Calculated properties

## SiF3N(CH3)2/CoSi(100) with mixed Co/Si termination
detailed balance with unit sticking on r2SCAN+rVV10//rev-vdW-DF2 results
remark: the same calculation in rev-vdW-DF2 missed its lab check on binding energies; the slab's lower magnetic state isn't used
log10 k_des (s⁻¹) at 200 °C: 7.4
log10 k_des (s⁻¹) at 300 °C: 9.3
log10 k_des (s⁻¹) at 400 °C: 10.5

## gas-phase reaction GaCl2(NHiPr) → GaCl2 + NHiPr
a collision-limit estimate on ωB97M(2)//PBE0-D3(BJ) results
remark: not checked against measurements
log10 of an upper bound on the high-pressure rate constant in s⁻¹ at 200 °C: -18.6
log10 of an upper bound on the high-pressure rate constant in s⁻¹ at 300 °C: -11.8
log10 of an upper bound on the high-pressure rate constant in s⁻¹ at 400 °C: -7.1

## ScF3(100), fivefold site, reaction Sc(PMe3)* + PMe3(g) → Sc(PMe3)2* at a top Sc atom (originally bonded to 5 F), 1.62 nm^2 surface supercell
ωB97M-V//r2SCAN+rVV10 results
remark: not checked against measurements; a state may be metastable; includes a rearrangement of the surface
reaction energy of the ligand's uptake: 0.77 eV

## gas-phase reaction Sn(tBu)(NMe2)3 → Sn(NMe2)3 + tBu
a collision-limit estimate on ωB97M-V//PBE0-D3(BJ) results
remark: not checked against measurements
log10 of an upper bound on the high-pressure rate constant in s⁻¹ at 200 °C: -4.3
log10 of an upper bound on the high-pressure rate constant in s⁻¹ at 300 °C: 0.0
log10 of an upper bound on the high-pressure rate constant in s⁻¹ at 400 °C: 3.1

## Bi-doped rutile TiO2 with 1 Bi replacing Ti and 1 interstitial H per 8 formula units, most stable ordering identified (P1), optimized at zero stress, undistorted rutile axes labeled so that a ≤ b
LDA results
remark: not checked against measurements
lattice constant a: 4.601 Å
b-axis lattice constant: 4.779 Å
c-axis lattice constant: 3.006 Å
formula-unit volume: 32.99 Å3
maximum absolute deviation of the lattice angles α, β, γ from 90°: 3.4 degrees

## the reaction SiH2OH* → SiHOH* + H* on Si-terminated tetragonal WSi2(112)
rev-vdW-DF2 results
remark: this method missed its lab check
barrier height from the adsorbed reactant to the transition state: 0.71 eV

## gas-phase dissociation GaMe2(NC4H8) → GaMe2 + NC4H8, ligand: pyrrolidino
ωB97M-V//ωB97X-D3(BJ) results
remark: not checked against measurements
BDE at 0 K: 3.35 eV

## amorphous indium gallium oxide with an atomic In:Ga ratio of 3:1, In atom (bonded to 6 O; 2.88 Å from the defect) at interstitial H (charge +1; as a hydroxyl; nearest metals In at 2.4 Å, Ga at 2.7 Å, In at 2.7 Å, In at 2.8 Å and In at 2.9 Å)
r2SCAN results
remark: such values missed their lab check, which had only other elements; a learned potential made the glass
¹¹⁵In nuclear quadrupole coupling constant (C_Q): -350 MHz
EFG tensor asymmetry: 0.67

## non-crystalline In–Ga–Zn oxide with [In]:[Ga]:[Zn] = 3:1:2, O atom (bonded to 4 In; 3.24 Å from the defect) at interstitial H (charge +1; as a hydroxyl; nearest metals In at 2.6 Å, In at 2.6 Å, In at 2.7 Å, In at 3.1 Å and In at 3.3 Å)
r2SCAN results
remark: such values missed their lab check; a learned potential made the glass
oxygen-17 quadrupolar coupling C_Q: 1.65 MHz
EFG tensor asymmetry: 0.77

## SiH3F* → SiH3* + F* step on ruthenium/silicon-terminated CsCl-type RuSi(110)
harmonic transition-state theory on r2SCAN+rVV10//rev-vdW-DF2 results
remark: the same calculation in rev-vdW-DF2 missed its lab check on barriers; it probably has a faster way to split
log10 of the rate constant of the forward reaction in s⁻¹ at 200 °C: 0.7
log10 of the rate constant of the forward reaction in s⁻¹ at 300 °C: 2.8
log10 of the rate constant of the forward reaction in s⁻¹ at 400 °C: 4.3
log10 k_b (s⁻¹ per site, unit coverages) at 300 °C: 9.4
log10 of the reaction probability per gas-surface collision at 300 °C: 0.0

## gas-phase reaction Fe(CO)4(OH2) → Fe(CO)4 + H2O
a collision-limit estimate on ωB97M(2)//PBE0-D3(BJ) results
remark: not checked against measurements; far from the other functionals; a ground state's spin is unsure
log10 of an upper bound on the high-pressure rate constant in s⁻¹ at 200 °C: 6.3
log10 of an upper bound on the high-pressure rate constant in s⁻¹ at 300 °C: 8.3
log10 of an upper bound on the high-pressure rate constant in s⁻¹ at 400 °C: 9.7

## amorphous indium zinc oxide with an atomic In:Zn ratio of 1:1, Zn atom (bonded to 3 O; to 4 O without the defect; 2.47 Å from the defect) at an O vacancy (charge +2; the missing O was bonded to 1 In and 3 Zn; nearest metals Zn at 2.0 Å, Zn at 2.2 Å, Zn at 2.5 Å, In at 2.6 Å and Zn at 3.4 Å)
r2SCAN results
remark: not checked against measurements; a learned potential made the glass; without the cell's charged background, about 0.2 eV higher per unit of positive charge; with the core hole its sign may differ
initial-state ΔBE(Zn 1s) vs. the Zn mean in the defect-free film: 0.98 eV
Zn 1s binding energy shift without final-state effects, relative to the same atom in the absence of the defect: 1.08 eV

## In2O3 (amorphous), In atom (bonded to 6 O; 3.65 Å from the defect) at an O vacancy holding two H (charge 0; as two H on metals; the missing O was bonded to 4 In; nearest metals In at 1.8 Å, In at 2.4 Å, In at 2.5 Å, In at 3.1 Å and In at 3.7 Å)
LAK on r2SCAN geometries results
remark: such values missed their lab check, which had only other elements; a learned potential made the glass
¹¹⁵In nuclear quadrupole coupling constant (C_Q): 268 MHz

## diamond cubic Si (Fd-3m), B interstitial, atoms exchanged with reservoirs of the pure elements
HSE06 results
remark: a lower state may be missing; not checked against measurements
charge-state -1 formation energy (E_F at the VB maximum): 4.88 eV

## missing O atom with H added, near the boundary of amorphous HfO2 on amorphous InGaZn4O7, a-InGaZn4O7 side of interface 1, d = 1.8 Å
HISS results
remark: one site in one model; a lower structure may be missing; the passivant doesn't stay bonded at the defect; not checked against measurements
binding energy of H relative to a free H atom (positive if bound), Fermi level at the VBM of amorphous InGaZn4O7: 5.82 eV
E_b(H) at E_F = midgap of a-InGaZn4O7 (vs. free H atom, E_b > 0 means bound): 4.12 eV

## organosilicate glass (SiCOH) in porous form (methyl:Si = 2:3, cell formula Si27C18O45H54), reaction Si-O + HCl → Si-Cl + H-O of one molecule with one Si-O bond, minimum from a search over such bonds
rev-vdW-DF2 on r2SCAN+rVV10 geometries results
remark: the same calculation in r2SCAN+rVV10 missed its lab check on reaction energies; the glass is a bond-switching model
ΔE_rxn (vs. free molecule + empty glass, negative = favourable): -0.23 eV

## Ru(0001), with a quarter layer of O in hcp hollows (2×2), N atom (bonded to 2 C and Zr, and to Ru of the surface; one of 2 alike) of intact adsorbed Zr(NMe2)4, coverage 0.99 per nm²
PBEsol ΔSCF on r2SCAN+rVV10 geometries results
remark: its lab check passed, but had no case like this
N 1s XPS peak position on a Fermi-referenced binding-energy scale calibrated with one measured line: 397.75 eV

## Pd2Al3 (P-3m1), randomly distributed Pd vacancies, defect-to-lattice-site ratio 6.0:100, corresponding to 15% of the palladium positions
PBEsol results
Fermi-level DOS per atom: 0.28 states/(eV atom)

## a-Al2O3 with a surface fluorine concentration of 7.2 at./nm², etch step *AlF + HCl(g) → *AlF-Cl + H (on 1 O) (HCl splitting its H-Cl bond), at a site with one Al that starts bonded to F at 1.78, O at 1.80, O at 1.88, O at 1.88 and O at 1.88 Å, 1.11 nm² cell
r2SCAN+rVV10 results
remark: not checked against measurements; a lower path may exist; a surface atom is also pulled from its site; one patch of a glass that a learned potential made; one site of one small amorphous model; the surface is metastable, as it has a lower form
barrier height ΔE‡ above the adsorbed pre-reaction complex: 0.40 eV
relative TS energy (separated reactants = 0): -0.28 eV
reverse activation energy: 0.87 eV

## [Zn(C3H2O4)2(H2O)]²⁻ dissolved in water, trigonal bipyramidal, singlet, ligand bound by 4 carboxyl O; ligand, in any protonation state: malonate
B3LYP-D4/C-PCM with 12 explicit outer waters results
average bond distance between Zn and the carboxyl O of the ligand: 2.050 Å
average zinc–water bond length: 2.044 Å
number of hydrogen bonds accepted from the solute by outer-shell water molecules: 2
total number of HBs accepted from the outer solvating waters: 9

## supported Mg_3 cluster on a graphene sheet, most stable structure that is 3D or stands on the surface
r2SCAN+rVV10 results
remark: the heaped form may be barely stable, or a saddle
min. d(Mg–Mg), intracluster: 3.25 Å
closest contact with a surface C atom: 3.82 Å
cluster net charge from Bader analysis: 0.10 e
net spin magnetisation of the cluster by Hirshfeld partitioning: 0.0 Bohr magnetons
adhesion energy of the cluster to the support, without cluster relaxation energy (positive = attractive): 0.28 eV

## dissociative ionization of gaseous SnCl4(PH3) by electron impact to give SnCl4 + PH3⁺ + 2 e⁻
r2SCAN-D4//ωB97X-D3(BJ) results
remark: not checked against measurements
E_th (thermochemical, 0 K): 9.81 eV

## 5-layer stack of MoS2 in AbA BcB AbA BcB CbC stacking, registry given bottom first, anions in caps
HSE06-D3(BJ) on r2SCAN+rVV10 geometries results
remark: not checked against measurements
potential step ΔV (upper minus lower vacuum): -51.0 mV
OOP 2D polarization (positive when pointing up): -0.452 pC/m

## amorphous gallium zinc oxide with an atomic Ga:Zn ratio of 1:5, O atom (neighbours Ga at 1.85 Å (which has 4 O), Zn at 1.90 Å (4 O), Zn at 1.92 Å (3 O); 2.45 Å from the defect) at interstitial H (charge 0; as H on metal; nearest metals Zn at 1.6 Å, Zn at 1.7 Å, Zn at 2.6 Å, Zn at 2.7 Å and Ga at 3.3 Å)
r2SCAN results
remark: a learned potential made the glass; the structure isn't a minimum in HSE06; this form is never the stable one in HSE06
s-orbital spin population in the atom's PAW sphere: 0.002 electrons
atomic p spin population (PAW sphere): 0.068 electrons